DFT results

Task: estimate the r2SCAN result for Sc4Rh2PdCu (space group R-3m).
Answer: real part of the dielectric function at 633 nm -3.9 and ε″(633 nm) 10

Q: What does r2SCAN give for MgNiAl4 (space group Pmma)?
A: The real part of the dielectric function at 633 nm is -6.5 and the ε″(633 nm) is 42.

Q: What does r2SCAN give for Y4Ga12Sn (space group Im-3m)?
A: The real part of the dielectric function at 633 nm is -17 and the ε″(633 nm) is 32.

Q: What does r2SCAN give for Y3Cu2Ga7 (space group Cmmm)?
A: The real part of the dielectric function at 633 nm is -4.3 and the ε″(633 nm) is 19.